Calculated properties

With r2SCAN on HSE06 geometries, we obtain for vanadium at the Si position complexed with a C interstitial in 4H-silicon carbide (4H polytype, charge +1, spin 1, on the quasi-cubic site of Si, about C3v symmetry, nucleus: C with 1 C at 1.32 Å and 1 V at 1.75 Å, part of the defect, 1.75 Å from the atom with the most spin) (remark: the ground state is unsure; in a test radical the isotropic part was over 25% off the all-electron value) an isotropic ¹³C hyperfine coupling a of 22.3 MHz and an axial ¹³C hyperfine coupling b (A∥ = a + 2b) of -9.40 MHz.